Formula	Case	Method	Remark	Result
gaseous S(OH)(OEt)	name: ethoxo(hydroxo)sulfur	G0W0@ωB97X-D3(BJ)//ωB97X-D3(BJ)	not checked against measurements	ionisation energy of occupied level 12, counted from the highest, degenerate levels grouped 20.6 eV; ionisation energy of occupied level 13, counted from the highest, degenerate levels grouped 22.2 eV; ionisation energy of occupied level 14, counted from the highest, degenerate levels grouped 24.9 eV; ionisation energy of occupied level 15, counted from the highest, degenerate levels grouped 31.8 eV; ionisation energy of occupied level 16, counted from the highest, degenerate levels grouped 33.0 eV
gaseous SiF3(OCH2CF3)	name: trifluoro(2,2,2-trifluoroethoxy)silane	G0W0@ωB97X-D3(BJ)//ωB97X-D3(BJ)	not checked against measurements	ionisation energy of occupied level 12, counted from the highest, degenerate levels grouped 20.9 eV; ionisation energy of occupied level 13, counted from the highest, degenerate levels grouped 23.2 eV; ionisation energy of occupied level 14, counted from the highest, degenerate levels grouped 26.0 eV; ionisation energy of occupied level 15, counted from the highest, degenerate levels grouped 33.4 eV; ionisation energy of occupied level 16, counted from the highest, degenerate levels grouped 38.6 eV; ionisation energy of occupied level 17, counted from the highest, degenerate levels grouped 41.6 eV